compound  symmetry  method  result
La₅IrGe₂  Pnma  DFT-r2SCAN  DOS at EF with SOC 0.61 per eV per atom
RbCd₂F₅  Immm  DFT-r2SCAN  electric field gradient Vzz at Rb -4.87 ×10²¹ V/m²; EFG asymmetry (Rb) 0.35; magnitude of the Rb quadrupole coupling constant 15.7 MHz; highest zero-field quadrupole resonance frequency of the Rb nuclei 8.02 MHz; electric field gradient Vzz at Cd -3.56 ×10²¹ V/m²; EFG asymmetry (Cd) 0.14
Pd5Au2Ga  I4/mmm  DFT-r2SCAN  magnetic moment 0.0 μB/atom
K₆YbI₈  Fm3̄m  r²SCAN+rVV10  average net Bader charge per K atom 0.83 e; average net Bader charge per Yb atom 1.49 e; average net Bader charge per I atom -0.81 e
C₂H₄F₇OSb  P2₁/c  r²SCAN+rVV10  energy above the convex hull 185 meV per atom; cohesive energy per atom 3.97 eV per atom; crystallographic density Dx 3.00 g/cm³; E_form (SOC) -1.524 eV per atom
Y₅HfZn₆  Immm  DFT-r2SCAN  d ln μ/d ln V of the magnetic moment μ -0.43; bulk modulus 72.6 GPa
Li₂CoCrO₄  P2/m  r²SCAN+U  magnetic moment 0.0 μB/atom
CaMnNb₂N₄  Cmcm  DFT-r2SCAN  V/N 12 Å3/atom
Ni12ZnGa3  P4/mmm  DFT-r2SCAN  theoretical electronic band gap 0.0 eV
RbLu₂CuSeS₃  Cmcm  DFT-r2SCAN  a-axis hole mass mh,a 0.37 m₀; hole effective mass along [001] 1.3 m₀; b-axis hole effective mass 6.3 m₀
K₃NaCr₂Cl₉  P3̄m1  r²SCAN+U+rVV10  n-type DOS effective mass 0.94 m₀; NC (300 K) 2.3e+19 cm^-3; spacing of the two lowest conduction bands in the spin channel of the CBM 0.13 eV; opposite-spin CB edge relative to the overall CB minimum 2.16 eV; hole effective mass 1.9 m₀; effective hole mass for density of states calculations 1.6 m₀
HfV₅Ga₆  Cmmm  DFT-r2SCAN  average net Bader charge per Hf atom 1.08 e; average net Bader charge per V atom 0.63 e; average net Bader charge per Ga atom -0.70 e
C4H12O3P2  C2/c  DFT-r2SCAN  r2SCAN band gap without spin-orbit coupling 6.29 eV
Rb₂Ac₂NpS₆  C2/m  r²SCAN+rVV10  avg. Bader vol. (Rb) 29.6 Å3; avg. Bader vol. (Ac) 25.4 Å3; avg. Bader vol. (Np) 19.5 Å3; avg. Bader vol. (S) 36.4 Å3
CaFeIrSi₂  I4̄m2  DFT-r2SCAN  electric field gradient Vzz at Si 1.89 ×10²¹ V/m²; EFG asymmetry (Si) 0.31
PdSe₈Cl₂  Pbca  r²SCAN+rVV10  Pd 4d electron count per atom (filled states) 8.9; palladium 4d band centre (filled states only, valence band top at zero) -2.11 eV; Se 4p electron count per atom (filled states) 4.0; selenium 4p band centre (filled states only, valence band top at zero) -2.99 eV; Cl 3p electron count per atom (filled states) 5.5; chlorine 3p band centre (filled states only, valence band top at zero) -2.55 eV